Calculated properties

crystal; case; functional; remark; Maxwellian electron-impact ionization rate coefficient at Te = 2 eV [m³/s]; Maxwellian electron-impact ionization rate coefficient at Te = 3 eV [m³/s]; Maxwellian electron-impact ionization rate coefficient at Te = 5 eV [m³/s]; Maxwellian electron-impact ionization rate coefficient at Te = 10 eV [m³/s]
gaseous ZrH4; name: zirconium tetrahydride; binary-encounter-Bethe (BEB) theory on Hartree-Fock orbitals with an ωB97M-V threshold; "not checked against measurements; Hartree-Fock's electronic state may differ from DFT's"; 2.6e-16; 2.2e-15; 1.4e-14; 6.2e-14
gaseous SiHBr2; name: dibromosilyl radical; binary-encounter-Bethe (BEB) theory on Hartree-Fock orbitals with an ωB97M-V threshold; not checked against measurements; 4e-16; 3.1e-15; 1.9e-14; 9.1e-14
gaseous IrCp(SMe2); name: (cyclopentadienyl)(dimethyl sulfide)iridium; binary-encounter-Bethe (BEB) theory on Hartree-Fock orbitals with an ωB97M-V threshold; "not checked against measurements; Hartree-Fock's electronic state may differ from DFT's; a ground state's spin is unsure"; 2.4e-15; 1.2e-14; 5.3e-14; 2.2e-13
gaseous Sn(NEtMe)4; name: tetrakis(ethylmethylamido)tin; binary-encounter-Bethe (BEB) theory on Hartree-Fock orbitals with an ωB97M-V threshold; not checked against measurements; 1.2e-15; 8.7e-15; 5.5e-14; 2.9e-13
gaseous W(OMe)2; name: dimethoxotungsten; binary-encounter-Bethe (BEB) theory on Hartree-Fock orbitals with an ωB97M-V threshold; "not checked against measurements; Hartree-Fock's electronic state may differ from DFT's; a ground state's spin is unsure"; 1.1e-15; 5.3e-15; 2.5e-14; 1.1e-13
gaseous Ta(OMe)5; name: pentamethoxotantalum; binary-encounter-Bethe (BEB) theory on Hartree-Fock orbitals with an ωB97M-V threshold; "not checked against measurements; Hartree-Fock's electronic state may differ from DFT's"; 3.8e-16; 3.4e-15; 2.5e-14; 1.5e-13
gaseous Ru(CO)4(PMe3); name: tetracarbonyl(trimethylphosphine)ruthenium; binary-encounter-Bethe (BEB) theory on Hartree-Fock orbitals with an ωB97M-V threshold; "not checked against measurements; Hartree-Fock's electronic state may differ from DFT's"; 1e-15; 6e-15; 3.3e-14; 1.7e-13
gaseous Hf(OEt)2; name: diethoxohafnium; binary-encounter-Bethe (BEB) theory on Hartree-Fock orbitals with an ωB97M-V threshold; "not checked against measurements; Hartree-Fock's electronic state may differ from DFT's"; 2e-15; 8.8e-15; 3.6e-14; 1.5e-13
gaseous ScCp2; name: bis(cyclopentadienyl)scandium; binary-encounter-Bethe (BEB) theory on Hartree-Fock orbitals with an ωB97M-V threshold; "not checked against measurements; Hartree-Fock's electronic state may differ from DFT's"; 2.2e-15; 1.1e-14; 4.9e-14; 2e-13
gaseous Ru(N2); name: (dinitrogen)ruthenium; binary-encounter-Bethe (BEB) theory on Hartree-Fock orbitals with an ωB97M-V threshold; "not checked against measurements; Hartree-Fock's electronic state may differ from DFT's"; 1.1e-15; 5.5e-15; 2.4e-14; 9e-14
gaseous AsH(OMe); name: hydrido(methoxo)arsenic; binary-encounter-Bethe (BEB) theory on Hartree-Fock orbitals with an ωB97M-V threshold; not checked against measurements; 3.5e-16; 2.3e-15; 1.3e-14; 6.1e-14
gaseous ReO3; name: rhenium trioxide; binary-encounter-Bethe (BEB) theory on Hartree-Fock orbitals with an ωB97M-V threshold; "not checked against measurements; its ionization threshold is unsure; Hartree-Fock's electronic state may differ from DFT's"; 4.2e-17; 5.3e-16; 5e-15; 3.5e-14
gaseous RuCl(CO); name: carbonylchlororuthenium; binary-encounter-Bethe (BEB) theory on Hartree-Fock orbitals with an ωB97M-V threshold; "not checked against measurements; Hartree-Fock's electronic state may differ from DFT's; a ground state's spin is unsure"; 3.3e-16; 2.5e-15; 1.6e-14; 7.7e-14
gaseous RuOF; name: fluorooxoruthenium; binary-encounter-Bethe (BEB) theory on Hartree-Fock orbitals with an ωB97M-V threshold; "not checked against measurements; Hartree-Fock's electronic state may differ from DFT's; a ground state's spin is unsure"; 9.7e-17; 8.8e-16; 6.5e-15; 3.8e-14
gaseous SiEtF2; name: ethyldifluorosilicon; binary-encounter-Bethe (BEB) theory on Hartree-Fock orbitals with an ωB97M-V threshold; not checked against measurements; 2e-16; 1.5e-15; 9.6e-15; 5.5e-14
gaseous AlEtCl; name: chloro(ethyl)aluminium; binary-encounter-Bethe (BEB) theory on Hartree-Fock orbitals with an ωB97M-V threshold; not checked against measurements; 6e-16; 3.6e-15; 2e-14; 9.3e-14